formula; space group; theory; calculated band gap [eV]
SrLaON; Pmma; DFT (r2SCAN); 1.49
La4 Mg1 Zn1; P4/mmm; DFT (r2SCAN); 0.00